First-principles data

crystal & symmetry & method & average volume per atom [Å^3/atom] \\
\hline
Ga$_2$Sb & P6$_3$/mmc & HSE & 21.8 \\